According to a learned potential (on structures that it relaxed and DFT didn't), tetragonal Na2HgSnS4 in I-4 (ion: Na, by: vacancy, directions: 1) has an E_m for Na vacancy migration (ML potential) of 0.19 eV.

At the the learned potential PET-MAD (on structures that it relaxed and DFT didn't) level, B1 NaCl (ion: Na, by: vacancy) shows an E_m for Na vacancy migration (ML potential) of 0.51 eV and a 3D percolation barrier for sodium vacancy hopping, computed with a machine-learning force field (MLFF) of 0.51 eV.